{"compound": "stannite-type Ag2ZnSnS4", "system": "+0.75% biaxial strain in the (110) plane", "method": "DFT (PBEsol)", "cell volume per atom [Å³/atom]": 22.4}
{"compound": "TiMoSe2Te2", "space_group": "P3m1, No. 156", "method": "r2SCAN+rVV10", "remark": "doubtful: it includes the strain energy of another functional's geometry", "formation energy from the elements [eV per atom]": -0.71}
{"compound": "ZrSSe", "system": "sheet, -1.5% biaxial strain in its plane", "method": "DFT (PBEsol)", "E_vac − E_VBM [eV]": 5.62}
{"compound": "wurtzite InP", "space_group": "P6_3mc, No. 186", "method": "revPBE+D3(BJ)", "bulk modulus [GPa]": 67, "lab value": "InP (cubic, F-43m): bulk modulus = 71 GPa"}